crystal & system & functional & remark & mean ICOHP of the intact N–Al back bonds before modification, for surface N bonded to 1 H of the added atoms [eV] & back-bond strength as mean ICOHP after modification, intact N–Al bonds of surface N bonded to 1 added H [eV] \\
\hline
AlN(0001), with NH2 on three in four of the top Al atoms and NH3 on the rest, after adsorbing 1.0 HCl per nm² & 1.00 nm² cell & r2SCAN+rVV10 & a rebuilt layer, which a real surface needn't reach; from a provisional projection; the polar slab has an unscreened field & -5.74 & -5.60 \\